## cubic AlPtRhMn (F-43m, cubic)
r2SCAN results
theoretical density: 11.20 g/cc
mean nearest-neighbour (NN) spacing: 2.635 Å
unit-cell parameter a: 6.084 Å
⟨dNN⟩ (Rh site, 8-fold coordination): 2.635 Å

## tetragonal NiPdSi (P4/nmm, tetragonal)
r2SCAN results
theoretical density: 8.508 g/cc
mean nearest-neighbour (NN) spacing: 2.319 Å
unit-cell parameter a: 3.533 Å
c: 6.042 Å
⟨dNN⟩ (Si site, 9-fold coordination): 2.441 Å

## trigonal Ge₃S₂Se₄ (P3m1, trigonal)
rVV10 results
theoretical density: 4.866 g/cc
mean nearest-neighbour (NN) spacing: 2.565 Å
unit-cell parameter a: 3.620 Å
c: 17.98 Å
⟨dNN⟩ (Ge site, 6-fold coordination): 2.574 Å

## orthorhombic AgRhRu₂ (Pmmm, orthorhombic)
PBEsol results
theoretical density: 12.08 g/cc
mean nearest-neighbour (NN) spacing: 2.589 Å
unit-cell parameter a: 2.666 Å
cell length b: 3.894 Å
c: 5.468 Å
⟨dNN⟩ (Rh site, 12-fold coordination): 2.682 Å